SSeZr, freestanding sheet, on the lattice of SnSSe
functional: DFT (r2SCAN)
average nearest-neighbor distance: 2.611 angstrom
vertical height h between the lowest and highest atoms: 3.203 angstrom
⟨d⟩ from the Zr site to its 6 NNs: 2.634 angstrom

AuBr, freestanding sheet, +6% uniaxial strain in its plane, at right angles to a shortest lattice vector, other dimensions held
functional: DFT (PBEsol)
remark: doubtful
average nearest-neighbor distance: 2.474 angstrom
minimum distance from Br to its nearest neighbors: 2.474 angstrom
longest Br bond length in the first coordination shell: 2.474 angstrom

NaLuSe2 [R-3m], on the lattice of NaLuS2
functional: DFT (PBE)
average nearest-neighbor distance: 2.782 angstrom
⟨d⟩ from the Se site to its 6 NNs: 2.806 angstrom

CVW [Pmn2_1], +1.6% uniaxial strain along [100], other dimensions held
functional: DFT (PBE)
average nearest-neighbor distance: 2.062 angstrom
minimum distance from V to its nearest neighbors: 2.031 angstrom
longest V bond length in the first coordination shell: 2.060 angstrom

ordered Ge0.2Si0.8C [Imm2], on the lattice of SnSi4C5
functional: DFT (r2SCAN)
average nearest-neighbor distance: 1.929 angstrom
⟨d⟩ from the Ge site to its 4 NNs: 2.006 angstrom

AgBi2BrS3 [P2_1/m], +2.4% uniaxial strain along [100], other dimensions held
functional: DFT (PBEsol)
average nearest-neighbor distance: 2.715 angstrom
minimum distance from Bi to its nearest neighbors: 2.594 angstrom
longest Bi bond length in the first coordination shell: 3.333 angstrom

AgAlTe2 [Pm], +3% uniaxial strain along [100], other dimensions held
functional: DFT (PBEsol)
average nearest-neighbor distance: 2.718 angstrom
minimum distance from Te to its nearest neighbors: 2.731 angstrom
longest Te bond length in the first coordination shell: 2.911 angstrom

chalcopyrite CuInSe2 [I-42d], +2.25% uniaxial strain along [110], other dimensions held
functional: DFT (PBE)
average nearest-neighbor distance: 2.515 angstrom
minimum distance from Se to its nearest neighbors: 2.463 angstrom
longest Se bond length in the first coordination shell: 2.681 angstrom

As2Co2La [I4/mmm], on the lattice of LaCo2P2
functional: DFT (PBEsol)
average nearest-neighbor distance: 2.417 angstrom
⟨d⟩ from the As site to its 4 NNs: 2.264 angstrom

Hg4PbS5 [Imm2], +2% biaxial strain in the (100) plane, other dimensions held
functional: DFT (PBE)
average nearest-neighbor distance: 2.649 angstrom
minimum distance from S to its nearest neighbors: 2.610 angstrom
longest S bond length in the first coordination shell: 2.957 angstrom

ordered Sn0.25Ge0.75O2 [Cmmm], -4.5% uniaxial strain along [001], other dimensions held
functional: DFT (PBE)
average nearest-neighbor distance: 1.884 angstrom
minimum distance from Sn to its nearest neighbors: 1.999 angstrom
longest Sn bond length in the first coordination shell: 2.070 angstrom

CLi6Se [P-6m2], on the lattice of Li6CS
functional: DFT (r2SCAN)
average nearest-neighbor distance: 2.134 angstrom

C2N2NbV3 [Pmm2], on the lattice of NbW3C2N2
functional: DFT (PBEsol)
average nearest-neighbor distance: 2.160 angstrom
⟨d⟩ from the V site to its 6 NNs: 2.177 angstrom

AsGa, on the lattice of GaP
functional: DFT (r2SCAN)
average nearest-neighbor distance: 2.360 angstrom
⟨d⟩ from the As site to its 4 NNs: 2.360 angstrom

S2SeSn4Te [C2/m], +1% biaxial strain in the (100) plane, other dimensions held
functional: DFT (r2SCAN)
average nearest-neighbor distance: 2.939 angstrom
minimum distance from Te to its nearest neighbors: 3.106 angstrom
longest Te bond length in the first coordination shell: 3.152 angstrom

AlIn3PSb3 [R3m], on the lattice of AlIn3AsSb3
functional: DFT (PBEsol)
average nearest-neighbor distance: 2.612 angstrom
⟨d⟩ from the P site to its 4 NNs: 2.588 angstrom

CdPbSc4 [P-6m2], +3% uniaxial strain along [1-100], other dimensions held
functional: DFT (PBEsol)
average nearest-neighbor distance: 2.975 angstrom
minimum distance from Pb to its nearest neighbors: 2.927 angstrom
longest Pb bond length in the first coordination shell: 3.389 angstrom

AsSe3Sn, freestanding sheet, +2.4% uniaxial strain in its plane, at right angles to a shortest lattice vector
functional: DFT (PBEsol)
average nearest-neighbor distance: 2.479 angstrom
vertical height h between the lowest and highest atoms: 3.588 angstrom
minimum distance from Se to its nearest neighbors: 2.373 angstrom
longest Se bond length in the first coordination shell: 2.395 angstrom
in-plane transverse strain: -1.701 %

α-WB [I41/amd], -3% biaxial strain in the (001) plane, other dimensions held
functional: DFT (LDA)
average nearest-neighbor distance: 2.030 angstrom
minimum distance from B to its nearest neighbors: 1.822 angstrom
longest B bond length in the first coordination shell: 1.822 angstrom

S8VW3 [Pmm2], +2.4% shear strain between [001] and [100]
functional: PBE+D3(BJ)
average nearest-neighbor distance: 2.374 angstrom
minimum distance from V to its nearest neighbors: 2.332 angstrom
longest V bond length in the first coordination shell: 2.363 angstrom

AgCdZn2 [Fm-3m], on the lattice of MgAgZn2
functional: DFT (PBEsol)
average nearest-neighbor distance: 2.734 angstrom
⟨d⟩ from the Cd site to its 8 NNs: 2.734 angstrom

Nb4Ru7Ta3 [P4mm], +2.25% biaxial strain in the (001) plane, other dimensions held
functional: DFT (PBE)
average nearest-neighbor distance: 2.747 angstrom
minimum distance from Ru to its nearest neighbors: 2.676 angstrom
longest Ru bond length in the first coordination shell: 3.214 angstrom

ordered TiSi0.5Ge0.5 [C2/m], +5.4% shear strain between [001] and [010]
functional: DFT (r2SCAN)
average nearest-neighbor distance: 2.578 angstrom
minimum distance from Si to its nearest neighbors: 2.578 angstrom
longest Si bond length in the first coordination shell: 2.968 angstrom

Cu3TeS3Cl [R3m], +1% biaxial strain in the (11-20) plane, other dimensions held
functional: DFT (PBE)
average nearest-neighbor distance: 2.340 angstrom
minimum distance from Cu to its nearest neighbors: 2.297 angstrom
longest Cu bond length in the first coordination shell: 2.481 angstrom

Te2V, freestanding sheet
functional: DFT (PBEsol)
average nearest-neighbor distance: 2.675 angstrom
vertical height h between the lowest and highest atoms: 3.473 angstrom
lattice parameter a: 3.525 angstrom
⟨d⟩ from the V site to its 6 NNs: 2.675 angstrom

Ga3Y [Pm-3m], on the lattice of ScGa3
functional: DFT (r2SCAN)
average nearest-neighbor distance: 2.887 angstrom
⟨d⟩ from the Y site to its 12 NNs: 2.887 angstrom

P2PbSn [R3m], +4.5% biaxial strain in the (0001) plane, other dimensions held
functional: PBE+D3(BJ)
average nearest-neighbor distance: 2.601 angstrom
minimum distance from P to its nearest neighbors: 2.503 angstrom
longest P bond length in the first coordination shell: 2.753 angstrom

Ca2O6SnTe [C2/m], on the lattice of Ca2TiTeO6
functional: DFT (PBE)
average nearest-neighbor distance: 2.110 angstrom
⟨d⟩ from the Sn site to its 6 NNs: 2.064 angstrom

BeMgSe4 [P2_1/c], on the lattice of MgBeTe4
functional: DFT (PBE)
average nearest-neighbor distance: 2.586 angstrom
⟨d⟩ from the Se site to its 4 NNs: 2.780 angstrom

C2SiTi [P3m1], -2.4% uniaxial strain along [11-20], other dimensions held
functional: DFT (PBEsol)
average nearest-neighbor distance: 1.923 angstrom
minimum distance from Ti to its nearest neighbors: 1.965 angstrom
longest Ti bond length in the first coordination shell: 2.060 angstrom

O6Pb2TiZr [Amm2], +2% uniaxial strain along [010], other dimensions held
functional: DFT (PBE)
average nearest-neighbor distance: 2.043 angstrom
minimum distance from Pb to its nearest neighbors: 2.447 angstrom
longest Pb bond length in the first coordination shell: 3.076 angstrom

ordered CrSe0.5Te0.5 [Amm2], -2.25% biaxial strain in the (100) plane, other dimensions held
functional: DFT (PBEsol)
average nearest-neighbor distance: 2.589 angstrom
minimum distance from Cr to its nearest neighbors: 2.544 angstrom
longest Cr bond length in the first coordination shell: 2.740 angstrom